DFT results

| crystal | space group | functional | heat of formation [eV atom⁻¹] |
|---|---|---|---|
| Ca2PdZrO6 | P2_1/m, no. 11 | DFT (r2SCAN) | -2.59 |
| Hf2Mo2N | P4/mmm, no. 123 | DFT (r2SCAN) | -0.82 |
| Sn3GeTe4 | R3m | r2SCAN+rVV10 | -0.21 |
| Co6B | P4/mbm, no. 127 | DFT (r2SCAN) | -0.04 |